DFT results

Ta2W4CN5 (P3m1, #156), neutral C vacancy, supercell size: 48 atoms; TM; density of states within about 0.4 eV of the Fermi level 0.332 states/eV per atom
Sc4SiTe3 (I4/mmm), (100) surface, 14.2 Å film; r2SCAN; surface energy 0.47 J/m²
2H-ScCuO2, Sc-site Re, x_Re = 25%; rSCAN; net spin moment of the cell 2 μB; largest spin moment on one atom 1.186 μB
NiPd3Au2Zn2 (Fmmm, #69); WC (remark: doubtful: it includes the strain energy of another functional's geometry); energy of mixing from Ni2AuZn and Pd2AuZn in the P4/mmm structure 17.69 meV/atom
YbSn3, thin film exposing the (111) face, ~11 Å thick, outermost Sn replaced by Ge; PBEsol; mean distance to the nearest neighbour 2.949 Å; height between the outermost atoms 8.008 Å; distance from a replaced site to the nearest atom of the rest of the film 3.091 Å
HfAuAl (F-43m, #216), neutral Hf interstitial, supercell size: 48 atoms; r2SCAN (remark: doubtful: the moment doesn't fit the electron count, so bands are partly filled on this k-mesh); net spin moment of the cell 2.75 μB; largest spin moment on one atom 0.981 μB
Ti3Al (trititanium aluminide) (I4/mmm, #139), (100) facet, 3.9 Å thick film; LDA; work function 3.90 eV
MgYGe (I4/mmm, #139); r2SCAN; energy of formation -0.77 eV per atom
K2PbCr2O8 (R-3m, #166), neutral Pb antisite on the Cr site, supercell size: 26 atoms; r2SCAN; mean outward shift of the defect site's first shell of neighbours 0.354 Å; largest shift of a host atom 0.499 Å
Lu5Tl3 (P63/mcm, #193); r2SCAN; lattice constant a 8.773 Å; lattice constant c 6.441 Å
(100) Co2PtNi3Al6 surface (P2/m, #10), 18.3 Å thick film; r2SCAN; density of states within about 0.2 eV of the Fermi level 0.378 states/eV per atom; spin polarisation near the Fermi level 0.56 %; largest spin moment on one atom 1.274 μB
(110) V8Mo4Cr surface (C2/m, #12), 7.6 Å thick film; optPBE-vdW; computed band gap 0.00 eV
ordered Mg0.5Hg0.5S (Pmc21, #26), neutral S vacancy (site 2 of 2), relative to the pure elements, supercell of 32 atoms; PBEsol; defect formation energy 2.18 eV
(11-20) HgZn4SeTe4 surface (R3m, #160), 8.6 Å thick film; r2SCAN+SOC (remark: doubtful: it includes the strain energy of another functional's geometry); surface energy 0.23 J/m²
SrAg3Ga2 (P6/mmm), Pb substituting for Ga, 1 in 12; r2SCAN+SOC (remark: doubtful: it includes the strain energy of another functional's geometry); substitution energy 0.58 eV
(001) MgIr2O6 surface (P42/mnm, #136), 4.6 Å thick film; r2SCAN; mean distance to the nearest neighbour 1.836 Å; distance between the film's outermost nuclei 3.946 Å; shortest distance between two atoms 1.762 Å